First-principles data

We ran r2SCAN meta-GGA on a (112̄0)-oriented FeNaH₃ surface (P6₃/mmc) (5.0 Å film) (remark: doubtful: it includes the strain energy of another functional's geometry) and found that its surface formation energy is 0.42 J/m2. When a (110)-oriented InRuSc₂ surface (P4/mmm) (9.2 Å film) is calculated with r2SCAN meta-GGA, the work function is 4.00 eV. When B₄AsP₃ (P4̄3m) is calculated with WC, the mh* (harmonic average over directions) is 0.274 m_e and the mixing energy relative to BP and BAs in the F4̄3m structure is 10.90 meV atom⁻¹. We ran r2SCAN meta-GGA on In₂Ag₂Au₃ (P1̄) and found that its unit-cell edge length a is 4.215 angstrom, its lattice parameter b is 5.097 angstrom, its lattice constant c is 6.749 angstrom, its crystallographic density Dx is 13.15 g/cm3, its average nearest-neighbor distance is 2.902 angstrom and its closest atom–atom distance is 2.887 angstrom. We ran HSE06 hybrid DFT on a (100)-oriented In₄PAs₂Sb surface (I4̄2m) (6.1 Å film) (remark: doubtful: it includes the strain energy of another functional's geometry) and found that its surface formation energy is 0.73 J/m2. We ran PET-OMAD-S (machine-learned potential) on a (100)-oriented Ti₂TaSi₃ surface (P2/m) (8.4 Å film) and found that its surface formation energy is 1.87 J/m2. When Be incorporated on the Li sublattice in MgLiKO₂ (C2/m) (1 in 6) is calculated with r2SCAN meta-GGA, the theoretical maximum bandgap in the neighbourhood of the Fermi energy is 3.533 eV and the theoretical HOMO-LUMO energy gap ΔEHL is 0.000 eV. We ran r2SCAN-L on a neutral native Ag interstitial in Ag₃Ca₅ (Fmmm) (32-atom cell) and found that its density of states N(E) averaged over approximately EF ± 0.4 eV is 0.672 states/eV per atom. We ran HSE06 hybrid DFT on a (101̄0)-oriented Ni₂Fe surface (P6̄2m) (11.7 Å film) (remark: doubtful: it includes the strain energy of another functional's geometry) and found that its surface formation energy is 1.87 J/m2. When Li incorporated on the Cu sublattice in gamma-CuTi (P4/nmm) (5% Li) is calculated with HSEsol, the density of states N(E) averaged over approximately EF ± 0.4 eV is 0.428 states/eV per atom. When a (001)-oriented IrLaGe surface (P2₁3) (9.7 Å film) is calculated with HSEsol+SOC (remark: doubtful: it includes the strain energy of another functional's geometry), the surface formation energy is 1.46 J/m2. When Ga incorporated on the Zn sublattice (site 1 of 2) in Zn₄Mg (C2/m) (1 in 24) is calculated with DFT-LDA (remark: doubtful), the density of states N(E) averaged over approximately EF ± 0.4 eV is 0.296 states/eV per atom. We ran HSE06 hybrid DFT on a (110)-oriented ScSeS surface (P1̄) (11.5 Å film) and found that its theoretical band gap Eg is 2.21 eV. We ran rVV10 on a neutral vacancy on the Se sublattice (next to 1 Hf and 2 Zr) in ZrHf₃S₄Se₄ (P2/m) (24-atom cell) (remark: doubtful: the moment doesn't fit the electron count, so bands are partly filled on this k-mesh) and found that its theoretical HOMO-LUMO energy gap ΔEHL is 0.000 eV. We ran HSE06 hybrid DFT on GaPdY (Pnma) and found that its theoretical band gap Eg is 0.00 eV. When a neutral vacancy on the S sublattice (site 2 of 2) in a sheet of ZrS₂Br₂ (30-atom cell) is calculated with r2SCAN+D3(BJ)-ATM (remark: doubtful), the IP is 6.40 eV. When a freestanding sheet of TiZr₃S₄Se₄ is calculated with HSE03 (remark: doubtful), the EA is 5.21 eV. We ran r2SCAN meta-GGA on Sr₂ZnNBi (P2₁/m) and found that its cell volume per atom is 25.9 Å³/atom. When Nd incorporated on the La sublattice in rhombohedral perovskite GaLaO₃ (25% Nd) is calculated with DFT (PBEsol), the unit-cell edge length a is 5.512 angstrom, the lattice constant c is 13.23 angstrom, the average distance from the impurity site to the 3 nearest atoms is 2.337 angstrom and the atomic volume change ΔΩ/Ω0 is -0.753 %. When a (100)-oriented GaZnNb surface (P4/nmm) (5.5 Å film) is calculated with DFT (PBEsol), the theoretical band gap Eg is 0.00 eV. When a (101̄0)-oriented Cu₅Si surface (P6̄2m) (15.2 Å film) is calculated with DFT-LDA, the work function is 4.82 eV. We ran optB88-vdW on Si substituting for Sb (next to 6 Te) in Sb4S3SeTe2 (Cm) (1 in 12) and found that its substitution energy E_sub is 0.68 eV. We ran r2SCAN+SOC on a (112̄0)-oriented SnCa₂Te₃ surface (P3̄m1) (13.4 Å film) and found that its theoretical Eg^dir is 1.499 eV. When Ga incorporated on the B sublattice in Ni₆IrCa₃B₂ (C2/m) (1 in 6) is calculated with DFT (PBEsol), the substitution energy E_sub is 1.20 eV. When a neutral S-on-P antisite in RbPS₃ (Immm) (40-atom cell) is calculated with DD-r2SCANH (remark: doubtful), the theoretical maximum bandgap in the neighbourhood of the Fermi energy is 2.503 eV. When a neutral Te-on-Se antisite in NbRb₃Se₃Te (R3m) (32-atom cell, from the pure elements) is calculated with HSE06 hybrid DFT, the E_form is 0.66 eV. We ran HISS on the (11-20) surface of CaAgF3 (R3c) (5.9 Å film) and found that its IP is 7.60 eV. When Cs2CuNiAs2 (P1) is calculated with r2SCAN+rVV10 (remark: doubtful: it includes the strain energy of another functional's geometry), the mixing energy relative to CsCuAs and CsNiAs in the C2/m structure is 6.393 meV atom⁻¹. We ran DFT (PBEsol) on a neutral vacancy on the K sublattice (14-fold site) in AgK₅O₂Cl₂ (Cmmm) (30-atom cell, from the pure elements) and found that its E_form is 1.96 eV. We ran r2SCAN+D3(BJ)-ATM on a (110)-oriented Cd₂Rb₂SSe₂ surface (C2/m) (12.2 Å film) and found that its IP is 4.20 eV. When HfSc₄N₄ (R3̄m) is calculated with r2SCAN meta-GGA, the elastic tensor component C33 is 301.1 GPa, the elastic tensor component C44 is 59.86 GPa, the Voigt-Reuss-Hill Poisson ratio ν_VRH is 0.247, the polycrystalline longitudinal sound velocity is 7.095 km/s, the speed of sound (shear waves, polycrystal) is 4.113 km/s and the Debye temperature derived from elastic moduli is 578.9 K. We ran HSE06 hybrid DFT on the (010) surface of YMoN3 (P21/m) (5.4 Å film) and found that its EA is 2.58 eV.